Task: estimate the r2SCAN meta-GGA result for PdZr2Sb3 in P-4m2, tetragonal.
Answer: interband ε2 (0.5 eV) 24, interband ε2 (0.75 eV) 32, interband ε2 (1 eV) 29, interband ε2 (1.25 eV) 19, interband ε2 (1.5 eV) 20 and interband ε2 (2 eV) 15

Task: estimate the r2SCAN meta-GGA result for AgHf3C in Cmcm, orthorhombic.
Answer: interband ε2 (3 eV) 8.4 and interband ε2 (5 eV) 7.1

Task: estimate the r2SCAN meta-GGA result for RuNiCa2Ge2 in P-4m2, tetragonal.
Answer: interband ε2 (3 eV) 8.8 and interband ε2 (5 eV) 5.2

Task: estimate the r2SCAN meta-GGA result for BiMg2CaN in P4/mmm, tetragonal.
Answer: interband ε2 (3 eV) 13 and interband ε2 (5 eV) 10

Task: estimate the r2SCAN meta-GGA result for InPt2Ca3 in Immm, orthorhombic.
Answer: interband ε2 (3 eV) 10 and interband ε2 (5 eV) 5.1

Task: estimate the r2SCAN meta-GGA result for Nb5TaC4 in C2/m, monoclinic.
Answer: interband ε2 (0.5 eV) 55, interband ε2 (0.75 eV) 39, interband ε2 (1 eV) 31, interband ε2 (1.25 eV) 29, interband ε2 (1.5 eV) 28 and interband ε2 (2 eV) 21

Task: estimate the r2SCAN+rVV10 result for Na3PTe4 in I-43m, cubic.
Answer: interband ε2 (0.5 eV) 0.12, interband ε2 (0.75 eV) 0.16, interband ε2 (1 eV) 0.23, interband ε2 (1.25 eV) 0.33, interband ε2 (1.5 eV) 0.51 and interband ε2 (2 eV) 2.4

Q: What does r2SCAN+rVV10 give for HfCu2Li2Te4 in C2/m, monoclinic?
A: The interband ε2 (3 eV) is 5.8 and the interband ε2 (5 eV) is 10.

Task: estimate the r2SCAN meta-GGA result for Co6BaAs4 in I4/mmm, tetragonal.
Answer: interband ε2 (3 eV) 9.0 and interband ε2 (5 eV) 7.3

Q: What does r2SCAN meta-GGA give for ZnTi3B4 in Pmmm, orthorhombic?
A: The interband ε2 (0.5 eV) is 37, the interband ε2 (0.75 eV) is 45, the interband ε2 (1 eV) is 32, the interband ε2 (1.25 eV) is 28, the interband ε2 (1.5 eV) is 26 and the interband ε2 (2 eV) is 22.

Task: estimate the r2SCAN meta-GGA result for AlZnNiCo in F-43m, cubic.
Answer: interband ε2 (3 eV) 8.5 and interband ε2 (5 eV) 12

Q: What does r2SCAN meta-GGA give for Ir7Nd2 in R-3m, rhombohedral?
A: The interband ε2 (3 eV) is 17 and the interband ε2 (5 eV) is 8.4.